Simulation summary

Within HSE06, Al1 In4 P4 Sb1 (space group R3m) (under uniaxial strain of -1% in the [0001] direction) is found to have a computed lowest direct band-gap energy E_dir of 0.194 eV.